Computed values

DFT (PBE) predicts that orthorhombic SiCO4 (110) [#20] (4.5 Å film) has a mean distance to the nearest neighbour of 1.440 Å, a distance between the film's outermost nuclei of 2.231 Å and a shortest distance between two atoms of 1.378 Å.